Formula & Space group & System & Functional & Remark & Result \\
\hline
Al$_2$Ca$_3$Si$_2$ & Immm & (013) surface, outermost layer Ca, subsurface Al & DFT-r2SCAN & - & surface energy 0.96 J/m^2 \\
MgSrGe & Pnma & Sr vacancy, in the growth regime where the defect forms most readily & r2SCAN with HSE06 band edges & - & formation energy ΔE$_f$ with the Fermi level at the center of the bandgap 1.15 eV \\
ZnSr$_2$N$_2$ & I4/mmm & (001) surface, outermost layer Sr, subsurface N & DFT-r2SCAN & The ionisation energy lies outside the usual range, so it may be wrong & surface energy 0.81 J/m^2 \\
C$_2$H$_3$KS$_3$ & P2$_1$/c & (001) surface, outermost layer H, subsurface S & r2SCAN+rVV10 & - & isotropic surface stress f (tensile positive) 0.1 N/m \\
OsZrAs & P-62m & (0001) surface, outermost layer Os$_3$As$_2$, subsurface Zr$_3$As & DFT-r2SCAN & - & workfunction 5.03 eV \\
Li$_3$BO$_3$ (lithium orthoborate) & P2$_1$/c & O vacancy, site multiplicity 4, Wyckoff letter e, coordinates 0.47 0.14 0.4 & r2SCAN with HSE06 band edges & - & no. of unpaired electrons for defect charge +2 0.00; no. of unpaired electrons for defect charge +1 1; no. of unpaired electrons for defect charge 0 0.00; no. of unpaired electrons for defect charge -1 1; no. of unpaired electrons for defect charge -2 0.00 \\
perovskite BaZrS3 & Pnma & Cl on S's site, site 4c at 0.5 0.25 0.56 & r2SCAN+rVV10 with HSE06 band edges & - & (+/0) defect level above the top of the valence band 1.81 eV; (+/0) defect level below the bottom of the conduction band 0.00 eV \\
NiCo$_3$La$_2$P$_4$ & P-4m2 & (001) surface, outermost layer a half-occupied layer of P, subsurface La & DFT-r2SCAN & - & workfunction 3.85 eV \\
Cu$_2$Mg$_2$Ca$_3$As$_4$ & P-3m1 & (10-12) surface, outermost layer a half-occupied layer of Ca, subsurface Cu & DFT-r2SCAN & - & surface energy 0.79 J/m^2 \\
Al$_2$GeSe & I-42d & (101) surface, outermost layer a half-occupied layer of Al, subsurface Se, from the bulk band edges & DFT-HSE06 & - & VBM depth below vacuum 5.33 eV \\
(-111) C5H9CdClN2S3 surface & P-1 & terminated by 3 H, with H beneath & r2SCAN+rVV10 & - & surface energy 0.15 J/m^2 \\
Cs4Mg3H10 & Cmce & Tb on Mg's site, site 8f at 0 0.12 0.84 & r2SCAN with HSE06 band edges & 4f levels left out & (+/0) defect level above the top of the valence band 2.99 eV; (+/0) defect level below the bottom of the conduction band 1.28 eV; (0/-) defect level above the top of the valence band 4.07 eV; (0/-) defect level below the bottom of the conduction band 0.20 eV \\
ZnSe (zinc selenide) & - & Sb hopping between interstitial positions, zinc-blende, +1 charge state & RPA+ on r2SCAN's orbitals & this method missed its lab check & migration energy for three-dimensional diffusion 0.69 eV \\
diamond cubic silicon & - & Ni–Bi complex (Ni$_\text{i}$–Bi$_\text{Si}$) & DFT-r2SCAN & - & (+/0) defect level above the top of the valence band 0.69 eV \\
SrNi$_2$P$_2$O$_8$ & P-1 & (001) surface, outermost layer Sr, subsurface 2 O & r2SCAN+U & - & computed forbidden gap width at the crystal surface 3.70 eV \\
MgSr$_2$Ge$_2$O$_7$ & P-42$_1$m & (100) surface, outermost layer O, subsurface Sr, from the bulk band edges & DFT-HSE06 & - & VBM depth below vacuum 8.50 eV \\